Simulation summary

According to PBEsol on HSE06 geometries, a complex of a substitutional F impurity at the O site and a substitutional N impurity at the O site in anatase titanium(IV) oxide (I4_1/amd) (charge +1, spin 1/2, about Cs symmetry, nucleus: Ti with 4 O at 1.81 to 1.98 Å, 1 N at 2.05 Å and 1 F at 2.12 Å, 2.05 Å from the atom with the most spin) (remark: this charge is never the stable one) has a ⁴⁷Ti Fermi contact term a_iso of 4.08 MHz, an axial component of the ⁴⁷Ti hyperfine tensor, (A∥ − a_iso)/2 of 0.56 MHz, a nuclear quadrupole coupling constant CQ of ⁴⁷Ti of 28.7 MHz and a Voronoi atomic spin population ρ of 0.015 electrons.